crystal	symmetry	system	theory	work function [eV]
Ba2Rh2Pb	C2/c	(20-1) facet	DFT-r2SCAN	2.66